When Mg7In2 (P-31m) is calculated with HSE06 (remark: doubtful: it includes the strain energy of another functional's geometry), the ΔE_f is -0.05 eV atom⁻¹.
When Mn4ZnN3 (P63/mmc) is calculated with r2SCAN, the lattice constant a is 2.942 Å and the c is 22.78 Å.